DFT results

Calculations on titanium monosulfide in F-43m with PBE yield a volumetric mass density of 3.257 g/cm3, an average nearest-neighbour interatomic distance of 2.365 Å, an a of 5.463 Å and a minimum nearest-neighbour distance for Ti of 2.365 Å. When TiS (hexagonal, P63/mmc) is measured, the density is 4.46 g/cm³ (theoretical density). Calculations on Zr2CSn MAX phase (under biaxial strain of -1.5% in the (0001) plane) with SCAN yield a N(E) within ~0.2 eV of EF of 0.390 states/eV per atom. Calculations on CaWO4 in I41/a (-2% biaxial strain in the (001) plane) with PBE yield a lattice strain perpendicular to the (001) planes of 1.624 %. Calculations on lithium indium oxide in P4/mmm (P4mm before relaxation) with TPSS (remark: doubtful: it includes the strain energy of another functional's geometry) yield an E_f of -1.43 eV per atom. Calculations on yttrium niobate in P21 (-3% biaxial strain in (001), no Poisson relaxation) with r2SCAN yield an average nearest-neighbour interatomic distance of 2.016 Å, a minimum distance from O to its nearest neighbors of 1.946 Å and a maximum first-shell O–neighbour separation r_max of 2.381 Å. With RPBE, we obtain for a two-dimensional (2D) nanosheet of TiNiO2Br2 (remark: doubtful: it includes the strain energy of another functional's geometry) an E_f of -1.42 eV per atom. Calculations on InGa5As2Sb4 in P3m1 with r2SCAN yield an a of 4.287 Å, a c-axis length of 20.98 Å, a volumetric mass density of 5.471 g/cm3 and an average nearest-neighbour interatomic distance of 2.572 Å. Calculations on rock-salt neodymium monosulfide with PBE yield a N(E) within ~0.2 eV of EF of 1.850 states/eV per atom, a mean Fermi velocity ⟨vF⟩ of 1.268 10⁵ m/s, a spin polarization ratio near the Fermi energy of 84.89 % and a maximum spin magnetic moment on a single atom of 3.199 μB.